Simulation summary

| compound | space group | theory | enthalpy of formation [eV per atom] |
|---|---|---|---|
| GdLa2O4Cl | P4/mmm | SOGGA | -3.28 |
| Sn3Pb5O8 | Cm | MACE-MPA-0 (machine-learned potential) | -1.31 |
| Mo1 Ru1 Ta6 W4 | Imm2, orthorhombic | MACE-MPA-0 (machine-learned potential) | -0.19 |
| ZrMoSi2C4 | P3m1 | HSE | 0.21 |